Formula	Symmetry	Functional	Direction-averaged hole mass mh (harmonic mean) [m₀]
Ca2O4Zr	I4/mmm	r²SCAN	1.415